Calculations on a neutral Ga vacancy in GaAlAsSb (space group R3m) (28-atom cell, from the pure elements) with PW91 (remark: doubtful: it includes the strain energy of another functional's geometry) yield an E_form of 2.07 eV. Calculations on the neutral Ta_Nb defect in TaNbO5 (space group No. 11) (supercell size: 28 atoms, reference: pure elements) with PBEsol (remark: doubtful: it includes the strain energy of another functional's geometry) yield an E_form of -0.46 eV. With PBE, we obtain for the neutral Mg_Pt defect in Li2Mg4PtNi (space group No. 166) (supercell size: 32 atoms, reference: pure elements) an E_form of 2.82 eV. Calculations on a neutral Si vacancy (4-fold site) in GeSi2N4 (space group R3m) (28-atom cell, from the pure elements) with PBE yield an E_form of 9.31 eV. Calculations on the neutral Ti_Hf defect in HfTiC2 (space group No. 166) (supercell size: 28 atoms, reference: pure elements) with PET-OMAD-S (machine-learned potential) yield an E_form of 0.23 eV. Calculations on the neutral V_S defect (next to 4 Cd) in MgCd5S3Te3 (space group No. 6) (supercell size: 24 atoms, reference: pure elements) with r2SCAN (remark: doubtful: it includes the strain energy of another functional's geometry) yield an E_form of 3.20 eV. With PBE, we obtain for a neutral Li interstitial in cubic Ag2O (space group Pn-3m) (24-atom cell, Ag-rich) (remark: doubtful: it includes the strain energy of another functional's geometry) an E_form of -1.53 eV. With r2SCAN, we obtain for a neutral Ge vacancy in GeSiN2O (space group Cm) (30-atom cell, from the pure elements) (remark: doubtful: it includes the strain energy of another functional's geometry) an E_form of 9.80 eV. Calculations on the neutral Ga_i defect in GaSc5N6 (space group No. 6) (supercell size: 24 atoms, reference: pure elements) with LDA (remark: doubtful: it includes the strain energy of another functional's geometry) yield an E_form of 3.59 eV. With PBE, we obtain for a neutral N vacancy (site 1 of 3) in Zr3Ti2N5 (space group R-3m) (40-atom cell, from the pure elements) an E_form of 2.72 eV. With PBEsol, we obtain for the neutral H_i defect in cubic gallium nitride (Ga-rich limit, 32-atom supercell) (remark: doubtful) an E_form of 2.71 eV. With PBE+D3, we obtain for a neutral Se vacancy (site 2 of 2) in γ-GaSe (space group R3m) (52-atom cell, Se-rich) (remark: doubtful: it includes the strain energy of another functional's geometry) an E_form of 2.61 eV.